Mg2NiGa3 (Cmcm) by PET-OMat-S (machine-learned potential) → G_H 23.79 GPa, E_Hill 64.41 GPa, Poisson's ratio (Voigt–Reuss–Hill average) 0.354, isotropic aggregate V_P 4.445 km/s, transverse sound velocity v_t of the polycrystalline aggregate 2.114 km/s, Debye temperature from elastic constants 278.4 K